Calculated properties

Formula; Symmetry; Method; Crystal density [g cm⁻³]; Average distance from each atom to its closest neighbor [Å]; Unit-cell parameter a [Å]; Unit-cell parameter c [Å]; ⟨d⟩ from the Co site to its 12 NNs [Å]
Co3PdPt2; P3m1; DFT-r2SCAN; 14.00; 2.552; 2.678; 12.86; 2.619